DFT results

With r2SCAN meta-GGA, we obtain for a Si dangling bond (backed by three O) with B in place of the Si near the interface of SiO2 on Si(110) (d_int = 4.3 Å (in a-SiO2, from interface #2)) (remark: one site in one model; not checked against measurements) a passivation reaction energy (negative if exothermic) exchanging atoms with α-rhombohedral B and Si (Fermi level at mid-gap of Si) of -1.45 eV.